First-principles data

At the HSE06 level, Li2CaGeO4 in I-42m shows a calculated Eg of 6.17 eV.
At the r²SCAN+rVV10 level, Cs2Sb3As3Te in P-1 shows an average volume per atom of 41.2 A^3/atom.